Computed values

Task: estimate the optB88-vdW result for RuC (ruthenium carbide) (space group Immm, no. 71) (on the lattice of RuB).
Answer: DOS within ~0.2 eV of EF 0.870 states/eV per atom and average Fermi velocity 3.320 10⁵ m/s

Task: estimate the r2SCAN meta-GGA result for Hf2Sn (space group I4/mmm) (-1.5% biaxial strain in the (001) plane).
Answer: a 3.608 Å, c lattice constant 9.816 Å, mass density 12.36 g/cm3, ⟨dNN⟩ 3.017 Å, shortest Sn–neighbor distance in the first coordination shell 3.017 Å and distance from Sn to its farthest first-shell neighbor 3.608 Å

Task: estimate the DFT (PBEsol) result for Zr2Nb2Ge3 (zirconium niobium germanide) (space group C2/m, no. 12) (+0.75% biaxial strain in the (001) plane).
Answer: DOS within ~0.2 eV of EF 0.445 states/eV per atom, energy difference ΔE with respect to the unstrained lattice 1.593 meV per atom and average in-plane normal stress (+ tensile, − compressive) 1.817 GPa

Task: estimate the HSE06 hybrid DFT result for intermetallic Au3Mg (space group I4/mmm, no. 139) (-1% uniaxial strain along [001]).
Answer: DOS within ~0.2 eV of EF 0.246 states/eV per atom, average Fermi velocity 14.13 10⁵ m/s, energy difference ΔE with respect to the unstrained lattice 0.331 meV per atom and applied uniaxial stress (σ > 0 for tension) -0.593 GPa

Q: What does DFT (PBEsol) give for Zn3SSeTe (space group Imm2, no. 44)?
A: The ΔEf is -0.59 eV atom⁻¹.

Task: estimate the DD-PBE0 result for ZrS2 (zirconium disulfide) (space group R-3m, no. 166).
Answer: calculated lowest direct bandgap 2.175 eV

Task: estimate the PBEsol+D3(BJ) result for C10H12N2 (space group P21/c).
Answer: me* 1.51 mₑ

Q: What does HSE06 hybrid DFT give for BaRu2AsP (space group I4mm, no. 107)?
A: The ΔEf is -1.00 eV atom⁻¹.

Q: What does r²SCAN+rVV10 give for Sc4As2PSe (space group P4/mmm, no. 123) (remark: doubtful: it includes the strain energy of another functional's geometry)?
A: The ΔEf is -1.74 eV atom⁻¹.

Q: What does DFT (PBEsol) give for ZrTiN2 (zirconium titanium nitride) (space group C2/m, no. 12) (-4.5% uniaxial strain along [100])?
A: The DOS within ~0.2 eV of EF is 0.368 states/eV per atom, the energy difference ΔE with respect to the unstrained lattice is 25.18 meV per atom and the applied uniaxial stress (σ > 0 for tension) is -16.42 GPa.

Task: estimate the DFT (PBEsol) result for HfTa3C2 (hafnium tantalum carbide) (space group C2/m, no. 12).
Answer: mean atomic volume 14.1 Å^3/atom

Task: estimate the r²SCAN-L result for ReTe2 (rhenium ditelluride) (space group P-6m2, no. 187).
Answer: calculated bandgap energy 0.00 eV

Q: What does DFT (PBEsol) give for intermetallic Fe2Ru9Cu (space group P4/mmm, no. 123) (+0.75% biaxial strain in the (001) plane)?
A: The net magnetic moment μ is 0.08 Bohr magnetons per atom.

Task: estimate the LDA (VWN) result for In3AlP4 (space group R-3m) (+3% uniaxial strain along [0001]) (remark: doubtful).
Answer: DOS within ~0.2 eV of EF 0.511 states/eV per atom

Task: estimate the r2SCAN meta-GGA result for intermetallic AuIn2 (space group Pnma, no. 62) (-0.8% biaxial strain in the (100) plane).
Answer: a 7.605 Å, cell length b 4.141 Å, c lattice constant 8.549 Å, mass density 10.53 g/cm3, ⟨dNN⟩ 2.806 Å and shortest In–neighbor distance in the first coordination shell 2.741 Å
When unstrained AuIn2 (Fm-3m) is measured, the density is 10.3 g/cm³.

Q: What does DFT (PBEsol) give for In3B2As4Sb (space group Cm, no. 8)?
A: The mean atomic volume is 22.5 Å^3/atom.